| formula | symmetry | theory | remark | mixing enthalpy with respect to P6/mmm ScIr3B2 and P6/mmm ScCo3B2 [meV atom⁻¹] |
|---|---|---|---|---|
| Sc2Co3Ir3B4 | Cmmm | r²SCAN | doubtful: the cell and its end members may not have kept one structure | 3.518 |
| ScCoIr2B2 | Cccm | HSE06 | doubtful: the cell and its end members may not have kept one structure | -3.163 |